## ordered AgCl0.5Br0.5 [P3m1]
optB88-vdW results
formation energy: -0.57 eV per atom

## ordered W0.5Mo0.5 [Pmmm], (100)-plane biaxial strain: -4.5%
EAM (force field) results
average volume per atom: 15.1 Å3/atom